{"compound": "Pt5Se6Te4", "space_group": "P-3m1", "system": "Ga at the Pt position (GaPt) (next to 3 Se and 3 Te), 1 in 20", "method": "rVV10", "DOS near E_F (about ±0.4 eV) [states/eV per atom]": 0.358}
{"compound": "intermetallic Nb2IrAl3", "space_group": "P63/mmc", "method": "HSE06 hybrid DFT", "DOS near E_F (about ±0.4 eV) [states/eV per atom]": 0.407}
{"compound": "Sr2Pd4Sn3As (strontium palladium tin arsenide)", "space_group": "P-4m2", "system": "neutral Sn-on-Pd antisite defect (SnPd) (site 2 of 3), 30-atom cell", "method": "r2SCAN+SOC", "DOS near E_F (about ±0.4 eV) [states/eV per atom]": 0.435}
{"compound": "intermetallic La6RuIr2Rh", "space_group": "R3", "method": "r2SCAN meta-GGA", "DOS near E_F (about ±0.4 eV) [states/eV per atom]": 0.536}
{"compound": "MgPd14Sb (magnesium palladium antimonide)", "space_group": "P4/mmm", "system": "Cd at the Pd position (CdPd) (site 1 of 5), 1 in 28", "method": "BLYP", "DOS near E_F (about ±0.4 eV) [states/eV per atom]": 1.041}
{"compound": "intermetallic Fe2Co19Pd9", "space_group": "P321", "system": "far pair", "method": "DFT (PBEsol)", "DOS near E_F (about ±0.4 eV) [states/eV per atom]": 0.986, "spin polarization near the Fermi level [%]": -59.64, "net magnetic moment of the simulation cell (spin only) [Bohr magnetons]": 40.65, "maximum spin magnetic moment on a single atom [Bohr magnetons]": 2.927, "energy change ΔE on forming the pair from isolated defects [eV]": 0.030}
{"compound": "2H-niobium(IV) selenide", "method": "GFN1-xTB (tight binding)", "remark": "doubtful: it relaxed to a cell whose proportions differ from the given one's by over 8%", "DOS near E_F (about ±0.4 eV) [states/eV per atom]": 1.109}
{"compound": "Hf4NO", "space_group": "P21/c", "method": "DFT-LDA", "DOS near E_F (about ±0.4 eV) [states/eV per atom]": 0.484}
{"compound": "intermetallic Hf3Fe2In", "space_group": "P4/mmm", "method": "AM05", "DOS near E_F (about ±0.4 eV) [states/eV per atom]": 0.689}
{"compound": "intermetallic Pt5Cu3", "space_group": "P1", "system": "Pd at the Pt position (PdPt) (site 4 of 5), 1 in 15", "method": "DFT (PBEsol)", "DOS near E_F (about ±0.4 eV) [states/eV per atom]": 0.884}
{"compound": "Ba2LaYSe4 (barium lanthanum yttrium selenide)", "space_group": "P2/m", "method": "N12", "DOS near E_F (about ±0.4 eV) [states/eV per atom]": 0.626}
{"compound": "intermetallic Ca3PtGa3Sn2", "space_group": "P31m", "system": "neutral Sn-on-Ga antisite defect (SnGa), 27-atom cell", "method": "DFT (PBEsol)", "DOS near E_F (about ±0.4 eV) [states/eV per atom]": 0.300}
{"compound": "Sr2Rh5Sb4 (strontium rhodium antimonide)", "space_group": "Fmmm", "system": "Bi at the Sb position (BiSb), 1 in 12", "method": "SCAN+rVV10", "DOS near E_F (about ±0.4 eV) [states/eV per atom]": 0.509}
{"compound": "intermetallic PtCu3Al", "space_group": "R3m", "method": "DFT (PBEsol)", "DOS near E_F (about ±0.4 eV) [states/eV per atom]": 0.392}
{"compound": "Ag8As (silver arsenide)", "space_group": "I4/mmm", "system": "Pt at the Ag position (PtAg) (next to 11 Ag and 1 As), 1 in 24", "method": "HISS", "DOS near E_F (about ±0.4 eV) [states/eV per atom]": 0.230}
{"compound": "intermetallic Ca2Ag5Zn2", "space_group": "P4/mmm", "system": "Cd at the Zn position (CdZn), 1 in 8", "method": "GAM", "DOS near E_F (about ±0.4 eV) [states/eV per atom]": 0.401}